Computed values

Q: What does r2SCAN+SOC give for Mg3HfNi4 intermetallic (P4/mmm, tetragonal)?
A: The density of states within about 0.4 eV of the Fermi level is 0.574 states/eV per atom.

Q: What does r2SCAN+rVV10 give for Mg13Co intermetallic (C2/m, monoclinic)?
A: The density of states within about 0.4 eV of the Fermi level is 0.381 states/eV per atom.

Q: What does GGA-PBEsol give for B substituting for N (site 2 of 2) in Ti4AuN3 (P63/mmc) (5.56% B)?
A: The density of states within about 0.4 eV of the Fermi level is 0.464 states/eV per atom.

Task: estimate the r²SCAN result for CaCu3AuAl8 (C2/m).
Answer: density of states within about 0.4 eV of the Fermi level 0.215 states/eV per atom

Q: What does HSE give for Co3PdNi6 (P21/m)?
A: The density of states within about 0.4 eV of the Fermi level is 0.350 states/eV per atom, the spin polarisation near the Fermi level is -37.67 % and the largest spin moment on one atom is 2.170 μB.

Task: estimate the GGA-PBEsol result for a Pb_In center in In2La6NF (Fm-3m, cubic) (1 of 8 replaced).
Answer: density of states within about 0.4 eV of the Fermi level 0.742 states/eV per atom

Q: What does r²SCAN give for a neutral Cu vacancy in Ir7Cu (Fm-3m) (32-atom cell)?
A: The density of states within about 0.4 eV of the Fermi level is 1.111 states/eV per atom.

Task: estimate the GGA-PBEsol result for a neutral Vac_Y center in LaYCu2 intermetallic (P4/mmm, tetragonal) (32-atom host supercell).
Answer: density of states within about 0.4 eV of the Fermi level 0.882 states/eV per atom

Task: estimate the r²SCAN result for a Bi_Sb center in Ag2GeSbS4 (Pmn2_1, orthorhombic) (1 of 4 replaced).
Answer: density of states within about 0.4 eV of the Fermi level 0.124 states/eV per atom

Q: What does GGA-PBEsol give for a P_Te center in Sc3As2Te (P6_3/mmc, hexagonal) (1 of 8 replaced)?
A: The density of states within about 0.4 eV of the Fermi level is 0.280 states/eV per atom.

Q: What does HSE give for Ge substituting for Al (4-fold site) in Y2Cu4GaAl3 (C222) (1 in 9)?
A: The density of states within about 0.4 eV of the Fermi level is 0.388 states/eV per atom.

Q: What does r2SCAN+rVV10 give for a Si_Al center (site 3 of 7) in CuAl3 intermetallic (P-3m1, trigonal) (Si doping level: 2.08%)?
A: The density of states within about 0.4 eV of the Fermi level is 0.333 states/eV per atom.